Calculated properties

- zinc-blende AlSb, Sn_Al, net charge +1 per defect, number density 1 x 10^20/cm^3, scattering by free charge carriers excluded: HSE06 (partly with r²SCAN force constants) + T-matrix and Boltzmann transport (remark: the same calculation in r2SCAN missed its lab check on dopants that give free carriers; the defect's scattering is probably a little low) phonon heat conductivity at a temperature of 200 K 45.7 W/m·K, phonon heat conductivity at a temperature of 400 K 26.6 W/m·K, phonon heat conductivity at a temperature of 600 K 18.5 W/m·K
- AlO adsorbed on W(110): RPBE//rev-vdW-DF2 (remark: the same calculation in rev-vdW-DF2 missed its lab check) formation energy E_f with respect to solid aluminum and gaseous H₂O and H₂ -1.42 eV
- interstitial O in amorphous In-Zn oxide (In:Zn = 1:1), at a site where it rests at charge 0 as a peroxide ion, with O bonded to Zn at 2.02 Å, In at 2.24 Å, and O bonded to In at 2.19 Å, In at 2.32 Å: HISS (remark: a learned potential made the glass; not checked against measurements, and a related check on crystals missed; a single hole may be bound too weakly; one site in one model; includes a lasting rearrangement of the glass) trap depth Ec − Et (0/-) 0.14 eV, trap depth Ec − Et (-/2-) 1.52 eV, trap level Et − Ev (0/-) 2.61 eV, trap level Et − Ev (-/2-) 1.23 eV
- non-crystalline RuO₂ skin on Ru(0001) carrying 3.8 OH groups per nm² (native oxide of ruthenium, modelled), reaction Hacac → C5H7O2* + H* (by C-H scission; Hacac = acetylacetone (enol)), 1.57 nm² surface unit cell: optB88-vdW//r²SCAN+rVV10 (remark: r2SCAN+rVV10 missed its lab check on barriers; a structure isn't fully relaxed; its electronic state is in doubt; one patch of a glass that a learned potential made; the path was followed in a higher electronic state) energy barrier with respect to the adsorbed state 0.97 eV, ETS relative to the separated reactants -0.24 eV
- the aqueous cleavage of the Si-F bond of SiF3-F by HO2⁻ (keeping its O-O bond), 3 further explicit waters, etchant at 1 mol/L, associative path: LC-ωPBE-D3(BJ)/SMD//B3LYP-D4 (remark: this method missed its lab check; no saddle was found, so a constrained structure stands in for it) free energy of the Si–O bond-forming transition state TS1 relative to the isolated reactants at 25 °C 20.7 kJ/mol
- Ag_5 on clean Ge(100)-p(2×2) with buckled dimers, most stable configuration found, no reaction with the surface: rev-vdW-DF2 (remark: the same calculation in r2SCAN+rVV10 missed its lab check; may include a change of the surface itself) energy gain per atom on clustering of isolated adatoms (positive if clustering is favorable) 0.44 eV
- the aqueous cleavage of the Si-N bond of SiH2(NH2)-NHSiH3 (a cluster model of hydrogen-rich nitride or polysilazane) by H3PO4, 3 further explicit waters, etchant at 1 mol/L, associative path: ωB97M-V/SMD//B3LYP-D4 (remark: this method missed its lab check; probably overstates the barrier, as another protonated group would leave first; ωB97M-V's Si-N barriers are far below those from measured etch rates) overall free-energy barrier ΔG‡ (25 °C, largest climb from the reactants or any earlier minimum) 36.9 kJ/mol, log10 of the per-bond transition state theory rate in s⁻¹ at 25 °C in 1 M etchant 6.3
- reaction Rh(cod)(Cp)* → Rh(cyclo[CCHCHCHCH])(cod)* + H* on Rh(111) precovered with 5.1 H per nm², 1.57 nm² cell, cod: 1,5-cyclooctadiene: harmonic transition-state theory on RPBE//rev-vdW-DF2 (remark: the barrier may be too high, as the path starts above the reactants' lowest state; any barrier to entering the layer is left out; may be too fast, as any rise to the separated fragments isn't counted) log10 of the unblocked reaction probability per gas-surface encounter at 300 °C (no blocking by the layer) -11.6
- silicon (100) surface, 2×1 dimer reconstruction, with one hydrogen atom on each dimer atom, GeH4 adsorbed, lateral cell area 1.18 nm², under 10 Pa of gas: transition-state theory on ωB97M-V//r²SCAN+rVV10 (remark: not checked against measurements) log10 θeq of the intact molecule at 250 °C, neglecting reactions -8.2
- wurtzite ZnO, nearest-neighbor In_Zn–Mg_Zn pair, charge +1, atom: O with 1 Mg at 1.99 Å, 2 Zn at 2.01 Å and 1 In at 2.06 Å, 2.0 Å from the defect: PBEsol ΔSCF on r²SCAN geometries (remark: such values missed their lab check) O 1s core-level shift relative to the perfect crystal 0.68 eV
- wurtzite CdS, Tiᵢ: r²SCAN+rVV10 Bader charge on Ti for defect charge state q = +3 1.70 e, Bader charge on Ti for defect charge state q = +2 1.42 e, Bader charge on Ti for defect charge state q = +1 1.27 e
- reactant complex of the gas-phase reaction Si(CH3)3(NHSi(CH3)3) + C6H5OH → Si(CH3)3(OC6H5) + Si(CH3)3(NH2), singlet; second reactant: a molecular model of a phenolic hydroxyl; surface modeled: an oxidised carbon mask, or a resist: ωB97X-D3(BJ) hydrogen–nitrogen distance for the bond that the reaction forms 1.91 Å, bond order (Mayer) of the H–N bond formed on going from reactants to products 0.10
- an isolated pair of neutral H and O atoms, lowest electronic state found, classical scattering by the repulsive part of the potential, O striking H at rest, by laboratory energy: scalar-relativistic r²SCAN (remark: not checked against measurements) nuclear stopping power per unit atomic number density at 1687 eV 70.2 eV Å², nuclear stopping power per unit atomic number density at 5062 eV 85.2 eV Å², nuclear stopping power per unit atomic number density at 16872 eV 71.7 eV Å²
- H interstitial in amorphous In-Ga-O (In:Ga = 1:5), 180-atom supercell, sample 2, EF at the CBM, referenced to ½H₂: r2SCAN (remark: a learned potential made the glass; not checked against measurements) lowest defect formation energy over all sites, charge state +1 -0.70 eV, ΔEf(q = -1) at the lowest-energy site, with q = -1 limited to the hydride 0.50 eV
- SiO₂/Si(001) interface at a compressive biaxial strain of 1.5%, O atom (bonded to 2 Si at 1.61 to 1.63 Å with an angle of 166°; 1.6 Å from the defect's centre; 0.4 Å into the amorphous SiO2 from the interface) at a Si dangling bond (backed by two Si and one O) (charge 0; spin moment 1 μB; 0.8 Å into the Si from the interface) in a stack: HSE06 (remark: one small model of the interface) oxygen partial atomic charge (IAO scheme, ground state) -0.90 e
- low-density a-InGaZnO₄ (ρ = 4.75 g/cm³), O atom (bonded to 3 In and 1 Zn; 2.71 Å from the defect) at an O vacancy holding one H (charge +1; as H on metal; the missing O was bonded to 2 In and 1 Zn; nearest metals In at 1.7 Å, In at 2.4 Å, Ga at 3.1 Å, Zn at 3.3 Å and In at 3.6 Å): HSE06 on r²SCAN geometries (remark: such values missed their lab check; a learned potential made the glass) ¹⁷O QCC (C_Q) -2.20 MHz
- zinc-blende SiGe (F-43m), interstitial Co, an ordered alloy, net spin 2 μB at charge +1 and 3 μB at charge 0: HSE06 + one-dimensional multiphonon theory (remark: other routes probably dominate; such values missed their lab check badly, and real capture can be far faster) electron capture cross-section σn at room temperature via direct multiphonon emission, defect charge q = +1 before capture 9.2e-15 cm², electron capture cross-section σn at 150 K via direct multiphonon emission, defect charge q = +1 before capture 1.2e-14 cm², electron capture cross-section σn at 450 K via direct multiphonon emission, defect charge q = +1 before capture 9.2e-15 cm², direct multiphonon electron capture coefficient at room temperature for the defect in charge state +1 1.9e-07 cm³/s, Ea of the electron capture cross section around 300 K, defect initially in charge state +1 0.00 eV
- Cu (Fm3̄m, no. 225), cleavage fracture on a (111) plane decorated with Sn_Cu substitutional defects, Γ_Sn = 4.52 nm⁻² (1 per 4 primitive 2D cells), cell charge q = 0, cleaved between atomic planes spaced by 2.06 Å: RPBE on rescaled r²SCAN geometries (remark: the same calculation in r2SCAN missed its lab check) change in relaxed ideal work of fracture per Sn atom (energy at the new surface minus that in the bulk, negative if embrittling) -1.26 eV, relative change in relaxed work of separation with respect to the pure crystal -38.8 %
- C₆H₁₄NO₄⁺(aq), singlet, protonated at alcohol O ×2, amine N and carboxyl O; ligand, in any protonation state: bicinate: ωB97M-V/SMD//B3LYP-D4 with no outer waters most negative donor atom charge (IAO) -0.64 e, partial charge on the most positive H atom from intrinsic atomic orbital analysis 0.439 e
- zinc-blende InAs, Ir_In: r²SCAN+rVV10 with HSE06 band edges (remark: spin-orbit coupling matters here, and is left out; less sure for a partly filled d or f shell; a charge may not be stable; this method missed its lab check) trap level Et − Ev (2+/+) 0.12 eV, trap depth Ec − Et (2+/+) 0.30 eV
- thermal ALD of RhSi on Si-terminated MnP-type RhSi(011) (axes b < a < c) from Rh(acac)(CO)2, then SiH4, then H2, doses: 10 Pa for 2 s then 100 Pa for 10 s then 100 Pa for 10 s, with 5 s purges, acac: acetylacetonate: a mean-field microkinetic model on r²SCAN+rVV10//rev-vdW-DF2 (worse than guessing on published processes) (remark: this model missed its lab check; growth from the precursor alone may be false; the precursor already loosens a ligand as it lands; the model has no sink for the precursor's carbon, so any that stays limits growth; no growth of RhSi, with solid SiO2 favoured; that may be false, as this functional puts deposition too far uphill) net Rh growth per cycle at 100 °C 0.00 atoms/nm², net Si growth per cycle at 100 °C 0.00 atoms/nm², net Rh growth per cycle at 200 °C 0.00 atoms/nm², net Si growth per cycle at 200 °C 0.00 atoms/nm², net Rh growth per cycle at 300 °C 0.00 atoms/nm², net Si growth per cycle at 300 °C 0.0059 atoms/nm²
- glassy SiO₂, one CO molecule, lowest-energy interstitial site of one cell, centre 3.2 Å from the nearest pristine host atom, shortest contact with the host C···O 3.10 Å, static configuration: r²SCAN+rVV10 (remark: a learned potential made the glass) rigid-host harmonic ω_max of the guest 2180 cm-1, guest harm. vib. freq. (2nd highest, glass fixed) 140 cm-1, ω_harm of the guest (3rd highest mode, fixed host) 120 cm-1, 4th highest harmonic vibrational wavenumber of the guest in the rigid glass 80 cm-1, 5th highest harmonic vibrational wavenumber of the guest in the rigid glass 50 cm-1, 6th highest harmonic vibrational wavenumber of the guest in the rigid glass 40 cm-1
- amorphous HfO₂ surface with OH at an areal density of 6.7 nm⁻², Zr atom (bonded to 4 Cl, and to 2 O of the surface) of intact adsorbed ZrCl4, coverage 0.84 × 10¹⁴ cm⁻²: r²SCAN on r²SCAN+rVV10 geometries (remark: one small patch, and a learned potential made the glass; a bond of the surface opens) ground-state Bader charge of Zr 2.50 e, Q_Bader of Zr (final state, incl. core-hole charge) 2.46 e, core-hole-induced increase in the adsorbate's Bader electron count (overestimates CT) 0.43
- NiAl (Pm3̄m, no. 221), Mg_Ni: PBEsol (remark: not checked against measurements) ΔEf relative to the most stable Mg site (Ni-rich limit set by E_f = 0 for a native defect) 2.24 eV, ΔEf relative to the most stable Mg site (Al-rich limit set by E_f = 0 for a native defect) 0.25 eV, defect formation energy relative to the lowest-energy Mg site, with chemical potentials halfway between their extremes 1.25 eV